[GGA-PBEsol] Sr₂Au [Pnnm], -1.2% equibiaxial strain in (010): electronic density of states near the Fermi level (within about 0.2 eV) = 0.581 states/eV per atom, energy relative to the unstrained structure = 0.846 meV atom⁻¹, average in-plane normal stress (+ tensile, − compressive) = -0.355 GPa
[r²SCAN] TlGa₃Al₂As₆ [P3m1]: average volume per atom = 24.0 A^3/atom
[r²SCAN+SOC] AuMg₅ [P-62m]: average volume per atom = 19.7 A^3/atom
[LDA] CdAlInSeTe₃ [P1]: formation energy per atom = -0.43 eV atom⁻¹
[r²SCAN+rVV10+SOC] ordered TiSSe₀.₅Te₀.₅ [P3m1]: electronic density of states near the Fermi level (within about 0.2 eV) = 0.388 states/eV per atom
[r²SCAN+SOC] Au₂HgSiTe₄ [I-42m]: average volume per atom = 30.7 A^3/atom
[M06-SX] ordered Mg₀.₈Hg₀.₂S₀.₄Se₀.₆ [R3m], shear strain of +2.4% between the [11-20] and [0001] directions: calculated minimum vertical band gap = 1.896 eV
[GGA-PBEsol] Nb₄Al₃ [P6/mmm]: B_0 = 165 GPa
[LDA] HfSe [P-6m2]: average volume per atom = 18.3 A^3/atom
[GGA-PBEsol] MgAuZn [Pm], with the lattice vectors of MgRhZn: avg. NN distance r_NN = 2.615 Å, mean radius of the first coordination shell around the gold site = 2.753 Å
[HSE] VGeO₄ [I-4], -1% axial strain in the [001] direction: net spin moment = 0.17 Bohr magnetons per atom
[PET-OMAD-S (machine-learned potential)] BaPtZnGe₂ [I-4m2] (remark: without LO-TO splitting): highest phonon wavenumber at q = 0 (without LO–TO splitting) = 197 1/cm